First-principles data

[harmonic transition-state theory on rev-vdW-DF2] the reaction SiCl2N(C(CH3)(NCH3))(CH3)* → Me-amd* + SiCl2* on Si-terminated MnP-type RhSi(011) (axes b < a < c), Me-amd: N,N'-dimethylacetamidinate (remark: this method missed its lab check on barriers): log10 of the forward rate constant in s⁻¹ (200 °C) = 7.1, log10 of the forward rate constant in s⁻¹ (300 °C) = 8.0, log10 of the forward rate constant in s⁻¹ (400 °C) = 8.7, log10 of the backward rate constant in s⁻¹ (300 °C, per site at unit coverages) = 6.6